## K2U3Te4O18 in P-1, no. 2
DFT-r2SCAN results
calculated lowest direct energy gap with spin–orbit effects: 1.89 eV

## PmTb2HoN4 in P2/m, no. 10
r2SCAN shifted to the HSE06 gap results
remark: 4f levels left out
calculated excess of the optical onset over the energy gap: 0.15 eV
direct absorption edge (α = 10 μm⁻¹): 1.13 eV
direct absorption coefficient at 589 nm: 22 per μm
ideal PCE at 0.5 μm absorber thickness (direct transitions only): 22.8 %

## TiRu6Si5 in Cmmm, no. 65
DFT-r2SCAN results
worst-axis ρ_0λ: 62.3 ×10⁻¹⁶ Ω m²

## La2PdZn3Ga4 in P-4m2, no. 115
DFT-r2SCAN results
plasma energy: 4.66 eV
RMS Fermi velocity: 6.45 ×10⁵ m/s
resistivity–mean free path product (ρλ): 15.6 ×10⁻¹⁶ Ω m²
min. plasma freq.: 4.21 eV
ω_p,max: 4.87 eV
resistivity scaling figure of merit ρλ for the best axis: 14.1 ×10⁻¹⁶ Ω m²